Computed values

Q: What does HSEsol give for the yttrium aluminum sulfide Y4AlS3 (space group I4/mmm)?
A: The calculated band gap is 0.00 eV.

Task: estimate the DFT (r2SCAN) result for Cu4FeSi2S7 (space group C2) (remark: not the ground state).
Answer: volume 17.6 Å³/atom

Q: What does vdW-DF2 give for LaSiO (space group R-3m)?
A: The hole mass (harmonic mean over directions) is 1.069 m_e.

Q: What does DFT (r2SCAN) give for Li2TlAsS4 (space group I-42m) (+0.5% biaxial strain in the (100) plane)?
A: The median energy of the optical transitions is 5.905 eV, the energy relative to the unstrained cell is 0.206 meV/atom and the mean in-plane stress, positive in tension is 0.231 GPa.